{"formula": "K2AgVSe4", "sg": "#70", "xc": "DD-RSH-CAM with spin-orbit coupling", "calculated VBM–CBM gap [eV]": 2.51}
{"formula": "Ni3ZnB2", "sg": "#12", "case": "(001) slab", "xc": "r²SCAN", "remark": "on (001), nearest to Ni", "dissociative adsorption barrier of gas-phase H2 (r2SCAN) [eV]": 0.48, "E_TS for H2 dissociation in r2SCAN [eV]": 0.48}
{"formula": "BaBi2O4", "sg": "#12", "case": "Zn interstitial", "xc": "r2SCAN+rVV10, against HSE06's band edges", "donor ionisation energy (E_C − E_D) [eV]": 0.64, "min(E_T − E_V, E_C − E_T) for the deepest defect level [eV]": 0.64}
{"formula": "MgCdZn2S4", "sg": "#121", "case": "(110) slab", "xc": "r2SCAN+rVV10", "remark": "from the mean of two faces 0.5 eV apart", "electron affinity at the semilocal level [eV]": 3.85, "semilocal IP [eV]": 6.46}
{"formula": "3R-TaS2", "sg": "#160", "case": "scheme: MBD-FI, parts: layers", "xc": "the tool for HSE06 with many-body dispersion", "E_exf (HSE06, no dispersion) [meV/Å²]": -3.2}
{"formula": "L12 Pd3Pb", "xc": "r²SCAN", "bulk modulus B [GPa]": 146}
{"formula": "Mg6In2N", "sg": "P4/mmm", "case": "interstitial S", "xc": "r²SCAN", "E_bind (single S interstitial) [eV]": 1.44, "excess volume of the cell with one added S atom over the pristine cell [Å3]": 21.1, "difference in total cell magnetic moment (with minus without one interstitial S atom) [μB]": 0.00}
{"formula": "AgMg2InS4", "sg": "#8", "xc": "HSE06", "calculated VBM–CBM gap [eV]": 1.73}
{"formula": "CaNi6Si4", "sg": "#187", "xc": "r²SCAN", "bulk modulus B [GPa]": 172}
{"formula": "double perovskite NiMnIn2O6", "xc": "r2SCAN+U", "ρ_calc [g/cm³]": 7.00, "formation energy ΔE_cp relative to the most competing phases [meV per atom]": 43}
{"formula": "Mg2HgCdS4", "sg": "#121", "xc": "HSE06", "calculated minimum direct band gap [eV]": 2.62}
{"formula": "Fe8O9", "sg": "#2", "xc": "r2SCAN+U", "max. atomic moment [μB]": 3.95, "magnetic polarization J [T]": 0.00, "FM stabilisation energy against the most favourable competing order [meV per magnetic atom]": -49}
{"formula": "MgVSi2O6", "sg": "C2/c", "case": "interstitial He", "xc": "r²SCAN", "difference in total cell magnetic moment (with minus without one interstitial He atom) [μB]": 0.00}
{"formula": "Sc11Ge10", "sg": "#139", "case": "(103) slab", "xc": "r²SCAN", "workfunction [eV]": 3.22}
{"formula": "ScNi3Zn9", "sg": "#12", "xc": "r²SCAN", "heat of formation [eV per atom]": -0.27}
{"formula": "GaAlSb2", "sg": "R3m", "xc": "HSE06 with spin-orbit coupling", "difference between the direct and fundamental band gaps (HSE06+SOC) [eV]": 0.00, "SOC-induced band gap narrowing (HSE06) [eV]": 0.23}